First-principles data

| Compound | Space group | Method | Remark | Result |
|---|---|---|---|---|
| Ag2InAlTe4 | I-4, #82 | r2SCAN and r2SCAN+rVV10 | signs depend on the cell's orientation | lattice-mediated part of the Pockels coefficient r41 0.99 pm/V; lattice-mediated part of the Pockels coefficient r63 0.64 pm/V; lattice-mediated part of the Pockels coefficient r13 -0.08 pm/V; lattice-mediated part of the Pockels coefficient r51 -0.10 pm/V |
| Zn2Si2As3P | C2, #5 | r2SCAN | signs depend on the cell's orientation | lattice-mediated part of the Pockels coefficient r61 0.27 pm/V; lattice-mediated part of the Pockels coefficient r12 0.29 pm/V; lattice-mediated part of the Pockels coefficient r43 -0.27 pm/V; lattice-mediated part of the Pockels coefficient r32 -0.30 pm/V; lattice-mediated part of the Pockels coefficient r41 -0.15 pm/V; lattice-mediated part of the Pockels coefficient r63 -0.16 pm/V |
| Sr4LaO(BO3)3 | Cm, #8 | r2SCAN | signs depend on the cell's orientation | lattice-mediated part of the Pockels coefficient r33 1.00 pm/V; lattice-mediated part of the Pockels coefficient r53 0.86 pm/V; lattice-mediated part of the Pockels coefficient r62 -0.50 pm/V; lattice-mediated part of the Pockels coefficient r42 -0.57 pm/V; lattice-mediated part of the Pockels coefficient r21 -0.29 pm/V; lattice-mediated part of the Pockels coefficient r31 0.45 pm/V |
| Zn3BeS4 | I-42m | r2SCAN | signs depend on the cell's orientation | lattice-mediated part of the Pockels coefficient r41 0.23 pm/V; lattice-mediated part of the Pockels coefficient r63 0.23 pm/V |
| Na3VOS3 | Cmc21, #36 | r2SCAN | signs depend on the cell's orientation | lattice-mediated part of the Pockels coefficient r51 -0.56 pm/V; lattice-mediated part of the Pockels coefficient r42 -0.97 pm/V; lattice-mediated part of the Pockels coefficient r13 0.12 pm/V; lattice-mediated part of the Pockels coefficient r33 0.03 pm/V; lattice-mediated part of the Pockels coefficient r23 0.13 pm/V |
| barium titanium germanate | P4bm, #100 | r2SCAN | signs depend on the cell's orientation | lattice-mediated part of the Pockels coefficient r51 4.80 pm/V; lattice-mediated part of the Pockels coefficient r13 1.63 pm/V; lattice-mediated part of the Pockels coefficient r33 -0.25 pm/V |
| YScIn2O6 | R3, #146 | r2SCAN | signs depend on the cell's orientation | lattice-mediated part of the Pockels coefficient r33 2.56 pm/V; lattice-mediated part of the Pockels coefficient r11 -0.51 pm/V; lattice-mediated part of the Pockels coefficient r22 -0.66 pm/V; lattice-mediated part of the Pockels coefficient r51 -0.06 pm/V; lattice-mediated part of the Pockels coefficient r41 0.03 pm/V; lattice-mediated part of the Pockels coefficient r13 0.21 pm/V |
| Zn4P6N12Te | I-43m | r2SCAN | signs depend on the cell's orientation | lattice-mediated part of the Pockels coefficient r41 -0.13 pm/V |